Compound & System & Functional & Remark & Soft-mode frequency along a [cm-1] & Soft-mode frequency along b [cm-1] & Soft-mode frequency along c [cm-1] & Soft-mode share of the ionic permittivity along a & Soft-mode share of the ionic permittivity along b & Soft-mode share of the ionic permittivity along c \\
\hline
anatase-phase TiO$_2$/GeO$_2$ superlattice with (001) interfaces & repeated bilayers of 5 and 1 cation planes, free of stress, I-4m2 symmetry, axes follow the ideal anatase cell, labeled so that a ≤ b & PBEsol & the same calculation in r2SCAN+rVV10 missed its lab check & 247 & 247 & 375 & 0.55 & 0.55 & 0.49 \\
rocksalt MgO/ZnO (001) superlattice & alternating layers 3 and 1 cation planes thick, unstressed, P4/mmm structure, pseudocubic setting with a ≤ b & PBEsol & the same calculation in r2SCAN+rVV10 missed its lab check & 334 & 334 & 228 & 0.62 & 0.62 & 0.22 \\
rutile TiO2 with 4 interstitial H and 1 Ti vacancy in 16 formula units & most stable of the configurations tested, unstressed P1 structure, axes as in ideal rutile with a ≤ b & LDA & the same calculation in r2SCAN+rVV10 missed its lab check; the rutile cell can't hold a distortion that may lower it; the cell is polar, so this may be a frozen ferroelectric's response; undoped rutile TiO2 comes out much too soft & 77 & 77 & 84 & 0.14 & 0.25 & 0.14 \\
perovskite BaTiO$_3$ with 1 In substituting for Ti and 1 H interstitial per 8 formula units & lowest-energy config. found, stress = 0, SG P1, pseudocubic a ≤ b ≤ c & r2SCAN+rVV10 & this method missed its lab check; the cell is polar, so this may be a frozen ferroelectric's response & 136 & 214 & 166 & 0.23 & 0.10 & 0.22 \\